Crystal  Space group  System  Functional  Remark  Result
calcite-type ScBO3  R-3c  temperature: 300, mass of: Sc, mass: 69.7  Boltzmann equation in the hybrid HSE06, with Sc's mass set to 69.7  -  wave-like tunneling fraction of κ_L at 300 K from the HSE06 Boltzmann transport equation with one element's atomic mass altered 2.00 %; four-phonon scattering fraction for heat-carrying phonons at 300 K (BTE, HSE06, one element's mass changed) 4.0 %; κ_L-weighted median phonon MFP at 300 K (HSE06 BTE, one element's atomic mass modified) 34.5 nm; κ_L along a at 300 K (HSE06 BTE, one element's mass changed) 14.86 W/m-K; b-axis lattice thermal conductivity κ_lat at 300 K with mass substitution on one element (HSE06, phonon BTE) 14.86 W/m-K; lattice thermal conductivity along the c axis at 300 K (BTE, HSE06) with the atomic mass of one element altered 13.52 W/m-K
ordered Mg₀.₇₅Zn₀.₂₅Te  I4̄2m, no. 121  temperature: 900, bands: hse06, carriers: holes, doping: 19  phonons at Γ and the response to a field (r2SCAN)  -  static relative permittivity supplied to AMSET 8.0; effective PO phonon energy ħω_PO 31 meV
Al1 Cu1 Te4 Zn2  I4̄2m, no. 121  -  r2SCAN+rVV10  -  volume 28 Å³/atom
O6 Sb1 Sc1 Sr2  P2₁/c, no. 14  -  hybrid DFT (HSE06)  -  a-axis lattice thermal conductivity at 300 K (BTE, HSE06) 3.53 W/m-K; HSE06 phonon thermal conductivity in the b direction at 300 K from Boltzmann transport theory 3.83 W/m-K; component of the lattice thermal conductivity tensor along c at 300 K (DFT-HSE06, BTE) 3.52 W/m-K; HSE06 BTE mean free path Λ_50 at 50% thermal conductivity accumulation at 300 K 24.0 nm; directionally averaged lattice thermal conductivity κ_L of the isotopically pure crystal at 300 K from the HSE06 phonon BTE 3.64 W/m-K; relative contribution of four-phonon processes to the scattering of heat-carrying modes at 300 K, from the Boltzmann transport equation with HSE06 12.0 %
Co19 P12 Y5  P6̄2m, no. 189  -  DFT (r2SCAN)  -  mean interband contribution to Im ε between 800 and 2500 nm 31.4; ⟨σ_abs⟩/V over the 700–1350 nm band for a small sphere in H₂O 4.4 μm² per μm³; ⟨σ_abs⟩/V over the 400–700 nm band for a small sphere in H₂O 14.6 μm² per μm³
Ca1 Fe1 La1 O6 V1  Pc, no. 7  -  DFT (r2SCAN)  -  shear modulus μ 80 GPa; Young's modulus of elasticity 209 GPa
Sb1 Si1 Te3  R3̄, no. 148  -  r2SCAN+D4 with independent particles and HSE06's gap, where absorption reaches 1 per μm  by direct transitions alone, 0.28 eV above the indirect gap  photon energy at which the absorption coefficient reaches 1 μm⁻¹ 1.24 eV
O6 Rh2 Te1  Pnnm, no. 58  -  r2SCAN+U  -  κ_L along a at 300 K (BTE, r2SCAN+U) 27.79 W/m-K; lattice thermal conductivity along the b axis at 300 K (BTE, r2SCAN+U) 33.04 W/m-K; lattice thermal conductivity along the c axis at 300 K (BTE, r2SCAN+U) 41.44 W/m-K; r2SCAN+U Boltzmann-transport lattice thermal conductivity κ_l along the highest-κ direction at 300 K 41.44 W/m-K; MFP above which phonons contribute half of κ_L at 300 K from the Boltzmann transport equation with r²SCAN+U 87.8 nm; average κ_L at 300 K without isotope scattering (r2SCAN+U, phonon BTE) 34.70 W/m-K